crystal, space group, case, functional, remark, ²⁷Al isotropic hyperfine coupling constant [MHz], ²⁷Al anisotropic hyperfine constant b (A∥ = a + 2b) [MHz]
alpha-alumina, R-3c, "C substitutional on O, charge 0, spin 1, about C2 symmetry, nucleus: Al with 5 O at 1.83 to 2.06 Å and 1 C at 2.09 Å, 2.09 Å from the atom with the most spin, mean of 2 alike", r2SCAN on HSE06 geometries, the isotropic part lacks core polarization, 35.9, 6.11
wurtzite AlN, P63mc, "interstitial H, charge 0, spin 1/2, about C3v symmetry, nucleus: Al with 4 N at 1.89 Å, 3.8 Å from the atom with the most spin, mean of 3 alike", PBEsol on HSE06 geometries, this charge is never the stable one; the isotropic part lacks core polarization, 4.49, 0.65